Nb2AlC (space group R-3m)
functional: WC
enthalpy of formation: -0.50 eV atom⁻¹

ordered Sn<sub>0.25</sub>Si<sub>0.75</sub> (space group P-3m1), at 6 GPa
functional: GGA-PBEsol
mean atomic volume: 21.7 A^3/atom

Mg<sub>2</sub>Cd<sub>2</sub>ZnS<sub>5</sub> (magnesium cadmium zinc sulfide) (space group Cm)
functional: r²SCAN
conduction-band effective mass: 0.23 mₑ

intermetallic Pt<sub>2</sub>Pd<sub>2</sub>CoNi<sub>3</sub> (space group C2/m)
functional: EAM (force field)
Voigt–Reuss–Hill shear modulus: 58.22 GPa
E<sub>Hill</sub>: 159.5 GPa
highest Γ-point phonon frequency of the simulation cell: 276.7 cm^-1
Poisson's ratio (Voigt–Reuss–Hill average): 0.370
v<sub>L</sub> (polycrystal): 4.551 km/s
transverse sound velocity v<sub>t</sub> of the polycrystalline aggregate: 2.070 km/s